Within SCAN, hexagonal HfB2 is found to have a density of states within about 0.4 eV of the Fermi level of 0.095 states/eV per atom. Within rVV10, Hf2VTe6 (space group P-1, #2) is found to have a lattice constant a of 3.896 Å, a lattice constant b of 8.323 Å and a lattice constant c of 9.097 Å. Hf2CoCuGe2 (space group P3m1, #156) was studied in PET-OMat-S (machine-learned potential) (remark: without LO-TO splitting), where its top optical phonon equals 252 cm-1. An Ag-for-Mn substitution in beta-Mn3Al9Si (1/6 substitution) was studied in MACE-MPA-0 (machine-learned potential), where its substitution energy equals 2.05 eV. PbClBr(110) surface (space group Pnma, #62) (3.9 Å thick layer) was studied in rev-vdW-DF2, where its electron affinity equals 3.87 eV. A neutral Sn monovacancy (site 1 of 3) in Zr2Sn3S3Se7 (space group P1, #1) (relative to the pure elements, supercell of 30 atoms) was studied in DFT (LDA) (remark: doubtful: it includes the strain energy of another functional's geometry), where its defect formation energy equals 4.15 eV. Within DFT-PBEsol, SrLa2CuAg5 (space group Amm2, #38) is found to have a volume of 23.6 Å³/atom. Ge5Si (space group P21, #4) was studied in DFT-PBEsol, where its calculated gap between filled and empty levels equals 0.000 eV. Cs2CdTiO4 (space group I-4) was studied in r²SCAN50+SOC, where its calculated band gap equals 7.86 eV. Within DFT (LDA), a neutral Mo-on-Se antisite in a sheet of Mo2SeTe3 (36-atom cell, from the pure elements) (remark: doubtful: it includes the strain energy of another functional's geometry) is found to have a defect formation energy of 4.76 eV. V2CoNi3 (space group C2) was studied in DFT-r2SCAN, where its energy of formation equals -0.14 eV/atom. A neutral Sc monovacancy (13-fold site) in Sc9Ga3O2 (space group P-3m1, #164) (relative to the pure elements, supercell of 28 atoms) was studied in DFT-r2SCAN, where its defect formation energy equals 0.98 eV. Within DFT-HSE06, BaNiSb(001) surface (space group P213, #198) (10.2 Å thick layer) is found to have a work function of 3.15 eV. The (001) surface of CaPd4Ge2 (space group P42/mnm) (5.8 Å film) was studied in DFT-PBEsol, where its work function equals 4.15 eV. Ga substituting for Hg (site 1 of 2) in Hg3ZrSe2Cl6 (space group P21/c) (16.7% Ga) was studied in rVV10, where its net spin moment of the cell equals 0.993 μB and its largest spin moment on one atom equals 0.217 μB. Within DFT-PBEsol, Mn4NiAuN2 (space group P-6m2, #187) is found to have a lattice constant a of 2.800 Å, a lattice constant c of 12.59 Å, a density of 9.777 g/cm³, a mean distance to the nearest neighbour of 2.109 Å and a shortest distance between two atoms of 1.925 Å. Within DFT-HSE06, Hf2ZrCoCu2Al3(010) surface (space group Amm2, #38) (16.7 Å thick layer) is found to have a work function of 3.47 eV. A neutral Ti-on-Hf antisite defect (site 3 of 3) in Hf5TiN6 (space group P2/m, #10) (24-site supercell) was studied in DFT-HSE06, where its density of states within about 0.4 eV of the Fermi level equals 0.293 states/eV per atom. A neutral Ga-on-As antisite in GaAlPAs (space group Pmm2) (32-atom cell) was studied in DFT-PBEsol (remark: doubtful), where its net spin moment of the cell equals 0.220 μB and its largest spin moment on one atom equals 0.042 μB. Sc8Co6GaGe (space group I4/mmm, #139) was studied in rMS-RPBEl, where its density of states within about 0.4 eV of the Fermi level equals 0.393 states/eV per atom, its spin polarisation near the Fermi level equals 24.84 % and its largest spin moment on one atom equals 1.053 μB. The (110) surface of MgMnRhPt (space group F-43m) (8.6 Å film) was studied in DFT (LDA) (remark: doubtful: it includes the strain energy of another functional's geometry), where its surface energy equals 1.98 J/m2. Within DFT-PBEsol, a neutral Al monovacancy in ScInAl (space group P-6m2, #187) (relative to the pure elements, supercell of 36 atoms) (remark: doubtful) is found to have a defect formation energy of 0.54 eV. An Ir-for-Co substitution (site 1 of 2) in YCo3O6 (space group C2/m, #12) (1/9 substitution) was studied in DFT-r2SCAN, where its lattice constant a equals 4.952 Å, its lattice constant b equals 8.573 Å, its lattice constant c equals 5.448 Å, its mean distance from the doped site to its 6 nearest neighbours equals 2.030 Å and its change in volume per atom equals 2.360 %. KGaPo2 (space group I4/mcm, #140) was studied in optB88-vdW (remark: doubtful: it includes the strain energy of another functional's geometry), where its energy of formation equals -0.60 eV/atom.